Calculated properties

Formula & System & Theory & Remark & Result \\
\hline
amorphous SiO2 with 4.1×10¹⁴ OH/cm² & tris(tert-butoxy)(hydroxy)silane adsorbed on a full inhibitor layer of (dimethylamino)trimethylsilane (bound by SiMe3(NMe2) + H* → SiC3H9* + C2H7N; 2.8 per nm²), 1.45 nm² cell & rev-vdW-DF2//r2SCAN+rVV10 & not checked against measurements; one patch of a glass that a learned potential made; the slab has a lower form & molecular adsorption energy (negative if bound) -0.68 eV \\
bare TiN(100) surface & tricarbonyl(1,3-cyclohexadiene)ruthenium adsorbed on a full inhibitor layer of trimethoxy(propyl)silane (bound by Si(nPr)(OMe)3 → SiC5H13O2* + CH3O*; 1.7 per nm²), 1.78 nm² cell & optB88-vdW//r2SCAN+rVV10 & not checked against measurements & molecular adsorption energy (negative if bound) -0.72 eV \\
hydroxylated monoclinic HfO2(-111), with 2.3 terminal OH and 2.3 bridging OH per nm² & reaction HfCp(NMe2)3 → Hf(C5H5)(NMe2)2* + NMe2* (HfCp(NMe2)3 = (cyclopentadienyl)tris(dimethylamido)hafnium), 1.31 nm² cell & HSE06-D3(BJ)//r2SCAN+rVV10 & not checked against measurements & reaction energy (from the separated reactants to the adsorbed products, with the surface annealed) -2.60 eV \\
pristine W(110) & dimethylbis(methylcyclopentadienyl)hafnium adsorbed on a full inhibitor layer of butanethiol (bound by BuSH → C4H9S* + ½ H2; 6.1 per nm²), 1.48 nm² cell, gas at 10 Pa & transition-state theory on optB88-vdW//r2SCAN+rVV10 & not checked against measurements; with estimated vibrations & log10 of the equilibrium fractional coverage by the intact molecule, ignoring reactions (250 °C) -8.8 \\